Computed values

formula & space group & method & result \\
\hline
GaISe3Zn2 & No. 1 & the study of doping limits (r2SCAN+rVV10, against HSE06's band edges) & p-type doping limit above the VBM 0.62 eV; depth of the n-type pinning level below the bottom of the conduction band 1.08 eV; doping limit (lesser of n-type and p-type) 0.62 eV \\
LiScTe4Zr & No. 156 & r2SCAN+rVV10 & atomic volume 28 Å³/atom \\